First-principles data

crystal & symmetry & functional & excess enthalpy over a mechanical mixture of I41/amd TiO$_{2}$ and I41/amd SnO$_{2}$ [meV/atom] \\
\hline
titanium tin oxide (TiSnO$_{4}$) & I-4m2 & SCAN+rVV10 & 37.77 \\
Ti3SnO8 & C222 & PET-OMat-S+D3(BJ) (machine-learned potential) & 26.89 \\